Calculated properties

Calculations on a neutral interstitial C atom (C_i) in ZnSrSi in P63/mmc, no. 194 (24-atom simulation cell) with HSE06 (remark: doubtful: the average over energy may be far from the value at the Fermi level itself, and can even change the other way) yield a density of states within about 0.4 eV of the Fermi energy of 0.210 states/eV per atom.
With r²SCAN, we obtain for a neutral interstitial N atom (N_i) in Ag3Yb5 in Fmmm, no. 69 (32-atom simulation cell) a density of states within about 0.4 eV of the Fermi energy of 0.507 states/eV per atom.
Calculations on a neutral Ga vacancy (12-fold site) in AgGa6 in P4/mmm (28-atom cell) with LDA yield a density of states within about 0.4 eV of the Fermi energy of 0.383 states/eV per atom.
Calculations on a Te-for-P substitution (Te_P) (6-fold site) in Mo2P3 in P-6m2, no. 187 (1 in every 21 substituted) with PBEsol yield a density of states within about 0.4 eV of the Fermi energy of 0.280 states/eV per atom.
With r²SCAN, we obtain for In substituting for Nb in NbS in P-3m1 (1 in 18) a density of states within about 0.4 eV of the Fermi energy of 0.556 states/eV per atom.
Calculations on a Zn-for-Cu substitution (Zn_Cu) (6-fold site) in Cu5Sc in P6/mmm, no. 191 (1 in every 30 substituted) with r²SCAN yield a density of states within about 0.4 eV of the Fermi energy of 0.541 states/eV per atom.
With r²SCAN, we obtain for VPtGa in Cmcm a density of states within about 0.4 eV of the Fermi energy of 0.593 states/eV per atom and a maximum site-projected spin moment of 1.967 Bohr magnetons.
With optPBE-vdW, we obtain for a neutral interstitial Xe atom (Xe_i) in Cr2MnGeSe6 in R3, no. 146 (30-atom simulation cell) a density of states within about 0.4 eV of the Fermi energy of 0.458 states/eV per atom, a spin polarisation near the Fermi level of 22.32 %, a total spin moment per cell of 28.29 Bohr magnetons and a maximum site-projected spin moment of 3.919 Bohr magnetons.
With r2SCAN+SOC, we obtain for a neutral Zn-site vacancy (V_Zn) (site 1 of 3) in Zn4PdPt3Ba2 in P-4m2, no. 115 (30-atom simulation cell) a density of states within about 0.4 eV of the Fermi energy of 0.289 states/eV per atom.
With PBEsol, we obtain for Cu2NpGe2 in I4/mmm, no. 139 a density of states within about 0.4 eV of the Fermi energy of 1.433 states/eV per atom, a spin polarisation near the Fermi level of 82.22 % and a maximum site-projected spin moment of 3.555 Bohr magnetons. As measured, Cu2NpGe2 (I4/mmm) has an ordered moment of 1.2 μB (ThCr2Si2 type, for Np).
Calculations on neutral antisite Hf on the Zr sublattice (Hf_Zr) in TiZr2HfSi8 in Amm2, no. 38 (36-atom simulation cell) with PBEsol yield a density of states within about 0.4 eV of the Fermi energy of 0.273 states/eV per atom.
Calculations on Sb substituting for Al in B2 RhAl in Pm-3m (1 in 16) with r2SCAN+rVV10 yield a density of states within about 0.4 eV of the Fermi energy of 0.451 states/eV per atom.
Calculations on neutral antisite Zr on the Hf sublattice (Zr_Hf) in MoZr2HfC4 in R3m, no. 160 (32-atom simulation cell) with r2SCAN+SOC (remark: doubtful: the cells may differ in a second way, such as a distortion that only some of them made, so their differences needn't come from the stated change) yield a density of states within about 0.4 eV of the Fermi energy of 0.242 states/eV per atom.
With LDA, we obtain for neutral antisite Sr on the Ba sublattice (Sr_Ba) in SrBa in P63/mmc, no. 194 (36-atom simulation cell) a density of states within about 0.4 eV of the Fermi energy of 1.578 states/eV per atom.
With r2SCAN+rVV10, we obtain for Zr2Hf6Ti in Amm2, no. 38 a density of states within about 0.4 eV of the Fermi energy of 0.880 states/eV per atom and a ΔH_mix relative to TiZr8 (P6/mmm) and TiHf8 (P6/mmm) of -11.08 meV/atom.
With PBEsol, we obtain for a neutral La-site vacancy (V_La) in Cu4Rh2La in I4/mmm, no. 139 (28-atom simulation cell) a density of states within about 0.4 eV of the Fermi energy of 0.780 states/eV per atom.
Calculations on a Pb-for-Al substitution (Pb_Al) in Al2C in P63/mmc, no. 194 (1 in every 36 substituted) with PBEsol yield a density of states within about 0.4 eV of the Fermi energy of 0.121 states/eV per atom.
With PBEsol, we obtain for FeMn3B4 in Pm, no. 6 a density of states within about 0.4 eV of the Fermi energy of 0.554 states/eV per atom, a spin polarisation near the Fermi level of -10.13 %, a VRH shear modulus G of 186.3 GPa, a VRH Young's modulus of 460.7 GPa, a maximum site-projected spin moment of 1.800 Bohr magnetons and a ν (Hill average) of 0.237.
Calculations on a Se-for-O substitution (Se_O) in pyrite-type ruthenium(IV) oxide (1 in every 32 substituted) with HSE06 yield a density of states within about 0.4 eV of the Fermi energy of 0.280 states/eV per atom.
With r²SCAN, we obtain for a Pb-for-In substitution (Pb_In) (site 2 of 2) in In3RhMg12 in P4/mmm, no. 123 (1 in every 6 substituted) a density of states within about 0.4 eV of the Fermi energy of 0.397 states/eV per atom.
With HSE06, we obtain for Ir substituting for Si in FeSi in Pm-3m (1 in 16) (remark: doubtful: the average over energy may be far from the value at the Fermi level itself, and can even change the other way) a density of states within about 0.4 eV of the Fermi energy of 0.235 states/eV per atom.
Calculations on RhFe3Zr2 in P63/mmc, no. 194 with r²SCAN yield a density of states within about 0.4 eV of the Fermi energy of 1.010 states/eV per atom and a maximum site-projected spin moment of 2.743 Bohr magnetons.
Calculations on Os3UB2 in P6/mmm, no. 191 with r²SCAN yield a density of states within about 0.4 eV of the Fermi energy of 0.586 states/eV per atom, a spin polarisation near the Fermi level of 25.76 % and a maximum site-projected spin moment of 1.606 Bohr magnetons.
Calculations on neutral antisite Cu on the Pt sublattice (Cu_Pt) (next to 2 Cu and 10 Pt) in CuPt8 in I4/mmm, no. 139 (27-atom simulation cell) with r²SCAN yield a density of states within about 0.4 eV of the Fermi energy of 1.159 states/eV per atom.